First-principles data

1. reaction Rh(Me-amd)(CO)2* → Rh(Me-amd)(CO)* + CO* on Rh(111) precovered with 10.2 Si per nm², 1.57 nm² cell, Me-amd: N,N'-dimethylacetamidinate: harmonic transition-state theory on rev-vdW-DF2 (remark: this method missed its lab check on clean surfaces' barriers; the barrier may be too high, as the path starts above the reactants' lowest state; may be too fast, as any rise to the separated fragments isn't counted) log10 γ at 300 °C, γ = reaction probability per gas-surface collision 0.0
2. gas-phase ligand exchange SiF$_4$ + Si(CH$_3$)$_3$[N(CH$_3$)$_2$] ⟶ SiF$_3$N(CH$_3$)$_2$ + SiF(CH$_3$)$_3$: ωB97X-D3(BJ) entropy of the singlet transition state relative to the separated reactants at 298 K and 1 bar -204.2 J/(mol K), ΔE$_{ZPE}$ (singlet TS minus separated reactants) 10.7 kJ/mol
3. decomposition of SiH$_3$CH$_3$* to CH$_3$* + SiH$_3$* on Si-terminated Mo$_3$Si(110) with an overlayer of 8.9 Si atoms nm⁻², slab cell with a surface area of 1.35 nm²: optB88-vdW//rev-vdW-DF2 (remark: not checked against measurements) surface reaction energy ΔE, each adsorbate in its own cell -0.86 eV
4. Bi at the Σ5 (001) twist grain boundary in bcc Mo, substituting on the most open Mo site, one solute atom per 0.99 nm²: r²SCAN (remark: this method missed its lab check) dopant or impurity segregation energy, bulk Mo substitutional site as zero (negative if trapped) -1.29 eV
5. TiSi$_2$ [Cmcm], substitutional Au impurity at the Si site, energetically preferred site among the inequivalent ones: r²SCAN (remark: not checked against measurements) Au impurity formation energy, referenced to bulk Au and bulk Si 0.21 eV
6. shorted capacitor of polar (Pca21) Hf0.5Zr0.5O2 (001) on Ti-ended TiN(111) and under Ta-ended TaN(111), 8 cation planes thick, ordered alloy, rock-salt TiN and rock-salt TaN strained to fit the film, abrupt single-domain model, polarization counted from cubic fluorite, polarized toward the top interface, planes counted from the interface that the polarization points away from: r2SCAN+rVV10 (remark: not checked against measurements) avg. cation Bader charge, cation plane no. 7 2.66 e, avg. cation Bader charge, cation plane no. 8 2.16 e
7. H atom migration along the coincidence-matched Al(111)/TiN(111) heterointerface with Ti-terminated TiN, near-coincidence 13:12 cell, rotated through 16.1°, TiN layer under -1.7% and -1.7% in-plane strain: PBEsol (remark: the same calculation in r2SCAN missed its lab check; an idealized interface) E$_{seg}$ relative to the most stable bulk Al site (negative = bound) -0.64 eV
8. α-Al$_2$O$_3$, substitutional Hf impurity at the Al site next to a substitutional La impurity at the Al site, charge +2, spin 1/2, about C1 symmetry, nucleus: Hf with 6 O at 1.99 to 2.08 Å, part of the defect, 5.39 Å from the atom with the most spin: HSE06 (remark: the isotropic part lacks core polarization) isotropic hyperfine coupling constant of ¹⁷⁷Hf -0.28 MHz, ¹⁷⁷Hf dipolar HFC A$_{dip}$ (A∥ = A$_{iso}$ + 2A_dip) 0.02 MHz